formula; case; functional; remark; optical permittivity normal to (111)
bulk polar (Pca21) Hf0.5Zr0.5O2; ordered alloy, stress-free; PBEsol on r2SCAN+rVV10 geometries; not checked against measurements; 5.31
bulk polar (Pca21) HfO2; stress-free; PBEsol on r2SCAN+rVV10 geometries; not checked against measurements; 5.09